r²SCAN predicts that L10 PdZn (relaxed using the r2SCAN functional) has a mean Fermi velocity of 12.3 ×10⁵ m/s. PBEsol predicts that CaSn in #63 (at the r2SCAN equilibrium geometry, lattice constants ordered c < a < b) has a mean Fermi velocity of 4.99 ×10⁵ m/s.